DFT results

* AlN (P63mc) at a doping level of 1.3×10²¹ cm⁻³ (2.78% substitution of N by Bi), periodic array of neutral dopants, at the undoped r2SCAN lattice, no spin-orbit coupling: HSE06 on r²SCAN geometries (remark: not checked against measurements) shift of the lowest split CBM level upon doping -0.122 eV, spectral weight of the lowest sublevel of the split CBM 84 %, E(2nd-lowest split CBM level, doped) − E_CBM(undoped) 1.314 eV, spectral weight of the second-lowest CBM-derived level 7 %